the reaction MoCp(CO)2(NO)(g) + 14/5 CH3OH(g) → Mo(s) + 3/5 CpH(g) + 29/5 HCHO(g) + HCN(g) by ωB97M(2) with measured sublimation enthalpies (remark: the same calculation in ωB97M-V missed its lab check) -> reaction enthalpy at 298 K 4.16 eV
reaction Ru(C6H6)(chd)(g) + 5 H2(g) → Ru(s) + 6 C2H4(g), chd: 1,3-cyclohexadiene by ωB97M(2) with measured sublimation enthalpies (remark: the same calculation in ωB97M-V missed its lab check) -> reaction enthalpy at 298 K 1.09 eV